First-principles data

According to r²SCAN+rVV10, the reaction Si(SiH3)4(g) → Si(SiH3)3* + SiH3* (dissociative adsorption) at the two atoms of one dimer (bare Si and bare Si) on otherwise H-covered Si(001)-2×1 (2.36 nm² cell) has a Si-Si distance at the transition state (a bond that the reaction forms, shorter of two) of 2.67 Å, a Si-Si distance at the transition state (a bond that the reaction forms, longer of two) of 2.94 Å, a Si-Si distance at the transition state (a bond that the reaction breaks) of 2.43 Å and a lower limit of the transition-state imaginary vibrational frequency of 255 cm-1.